Formula & System & Method & Remark & Result \\
\hline
perovskite SrTiO3 with 5 Sn for Ti in 8 formula units & one quasi-random cell, stress-free, space group P1, pseudocubic axes a ≤ b ≤ c & DFT (LDA) & the same calculation in PBEsol on the r2SCAN+rVV10 structure missed its lab check & aa component of the electronic dielectric tensor 4.81; high-frequency dielectric constant along b 4.82; ε^∞_cc 4.83 \\
a free-standing (100) film of 6 cation layers cut from monoclinic (P21/c) ZrO2 & at +1.5% biaxial strain, bare & one-shot HSE06 on r2SCAN+rVV10 orbitals and geometries & not checked against measurements; the k-mesh can miss a band edge & ionisation energy (mean of both faces) 8.28 eV; electron affinity averaged over both surfaces 3.24 eV; calculated band-gap energy (counting any surface states) 5.0 eV \\